DFT results

r2SCAN+U+rVV10 predicts that FePtBr₆ (space group C2/c, No. 15) has a mean Bader charge (Fe) of 1.23 e, a mean Bader charge (Pt) of 0.66 e and a mean Bader charge (Br) of -0.32 e.
r2SCAN predicts that Li₂Mg₂RuPdSn₂ (space group P4̄m2, No. 115) has a mean Bader charge (Li) of 0.85 e, a mean Bader charge (Mg) of 1.54 e, a mean Bader charge (Ru) of -1.88 e, a mean Bader charge (Pd) of -1.66 e and a mean Bader charge (Sn) of -0.62 e.
r2SCAN predicts that Sc2MgRh4Al (space group P4/mmm) has a nearest neighbours (Rh–Al) of 2.67 Å, a nearest neighbours (Sc–Rh) of 2.67 Å and a nearest neighbours (Mg–Rh) of 2.73 Å.
r2SCAN predicts that TiCu₉ (space group C2/m, No. 12) has a nearest neighbours (Cu–Cu) of 2.52 Å and a nearest neighbours (Ti–Cu) of 2.56 Å.
r2SCAN gives Rb₂Zn₃PuF₁₂ (space group R3̄m, No. 166) a hole mass (in the ab plane) of 1.1 m_e.
r2SCAN predicts that Ta₃RuPt₂ (space group Pmma, No. 51) has a mean Bader basin volume (Ta) of 13.6 Å³, a mean Bader basin volume (Ru) of 17.1 Å³ and a mean Bader basin volume (Pt) of 19.2 Å³.
r2SCAN gives MnRh4Ir (space group Cmmm) a magnetisation of 0.28 T and a spin polarisation at Fermi level of 31 %.
r2SCAN gives AgPd₂Te₂ (space group C2/m, No. 12) (remark: metallic, and in good metals electrons carry most of the heat) a bulk over shear modulus of 4.94, a longitudinal sound speed of 2.73 km/s, a transverse sound speed of 1.09 km/s, a mean sound speed of 1.24 km/s, a Debye temperature of 131 K and a minimum lattice thermal conductivity of 0.35 W/(m K).